First-principles data

We ran DD-r2SCAN on Ag on Al's site in α-Al2O3 (R-3c) (net spin 2 μB at charge 0 and 1 μB at charge -1) (remark: such barriers missed their lab check, and real ones can be far lower) and found that its classical capture barrier from the configuration-coordinate curves (hole capture at charge -1) is 1.70 eV and its Marcus capture barrier (hole capture at charge -1) is 1.23 eV.

When the B-C pair (B_Si–C_Si) in beta-Si3N4 (P63/m) (spin magnetic moments of 1 and 0 μB in charge states -2 and -3, respectively) is calculated with r²SCAN (remark: the pair isn't bound at some charges; one vibration describes it poorly; such barriers missed their lab check, and real ones can be far lower), the classical capture barrier from the configuration-coordinate curves (electron capture at charge -2) is 0.64 eV, the Marcus capture barrier (electron capture at charge -2) is 0.22 eV and the Marcus capture barrier (hole capture at charge -3) is 0.50 eV.

When the C-F pair (C_Si–F_i) in 4H-SiC (at the h site of Si, total magnetic moment 0 μ_B for q = +1 and 1 μ_B for q = 0) is calculated with HSE (remark: one charge is never the lowest (negative U); such barriers missed their lab check, and real ones can be far lower), the classical capture barrier from the configuration-coordinate curves (electron capture at charge +1) is 0.13 eV, the Marcus capture barrier (electron capture at charge +1) is 0.17 eV, the classical capture barrier from the configuration-coordinate curves (hole capture at charge 0) is 0.87 eV and the Marcus capture barrier (hole capture at charge 0) is 0.64 eV.

We ran HISS on Sr replacing Ga (Sr_Ga) in monoclinic Ga2O3 (Ga site type: 6 × O at mean 2.00 Å, spin polarization 2 μB at q = +1 and 1 μB at q = 0, metastable minimum used for q = 0) (remark: the same atoms are lower as another defect; from an extrapolated curve; such barriers missed their lab check, and real ones can be far lower) and found that its classical capture barrier from the configuration-coordinate curves (electron capture at charge +1) is 1.13 eV.

When the F-H pair (F_O–H_i) in HfZrO4 (Pc) (at an O site coordinated by 1 Hf and 2 Zr (mean distance 2.11 Å), magnetic moment 1 μB in charge state +1 and 0 μB in charge state 0, metastable configuration in charge state 0) is calculated with HISS (remark: one charge is never the lowest (negative U); from an extrapolated curve; such barriers missed their lab check, and real ones can be far lower), the classical capture barrier from the configuration-coordinate curves (electron capture at charge +1) is 0.19 eV and the Marcus capture barrier (electron capture at charge +1) is 0.14 eV.

When interstitial Ni (Ni_i) in m-HfO2 (spin magnetic moments of 0 and 1 μB in charge states 0 and -1, respectively) is calculated with HSE (remark: one charge is never the lowest (negative U); such barriers missed their lab check, and real ones can be far lower), the classical capture barrier from the configuration-coordinate curves (electron capture at charge 0) is 0.11 eV.

We ran DD-r2SCAN on the C-Fe pair (C_Si–Fe_i) in diamond cubic Si (Fd-3m) (N↑ − N↓ equivalent to 3 μB at q = +1 and 2 μB at q = 0, higher-lying local minimum at q = +1) (remark: the pair isn't bound at some charges; from an extrapolated curve; such barriers missed their lab check, and real ones can be far lower) and found that its classical capture barrier from the configuration-coordinate curves (electron capture at charge +1) is 0.97 eV and its classical capture barrier from the configuration-coordinate curves (hole capture at charge 0) is 0.48 eV.

We ran DD-r2SCAN on the P-Sc pair (P_N–Sc_Ga) in wurtzite GaN (spin magnetic moments of 1 and 0 μB in charge states +1 and 0, respectively) (remark: the pair isn't bound at some charges; from an extrapolated curve; such barriers missed their lab check, and real ones can be far lower) and found that its classical capture barrier from the configuration-coordinate curves (hole capture at charge 0) is 0.00 eV and its Marcus capture barrier (hole capture at charge 0) is 0.00 eV.

When Mn replacing Ti (Mn_Ti) in rutile (TiO2) (spin magnetic moments of 4 and 5 μB in charge states -1 and -2, respectively) is calculated with r²SCAN (remark: the carrier changes its orbital on the way; depends on the cell's size; from an extrapolated curve; such barriers missed their lab check, and real ones can be far lower), the classical capture barrier from the configuration-coordinate curves (electron capture at charge -1) is 0.09 eV and the Marcus capture barrier (electron capture at charge -1) is 0.09 eV.

When N on O's site in rutile GeO2 (P42/mnm) (net spin 1 μB at charge +2 and 0 μB at charge +1, in a metastable form at charge +2) is calculated with r²SCAN (remark: one charge is never the lowest (negative U); one charge would lose its carrier to a band; such barriers missed their lab check, and real ones can be far lower), the classical capture barrier from the configuration-coordinate curves (electron capture at charge +2) is 0.12 eV.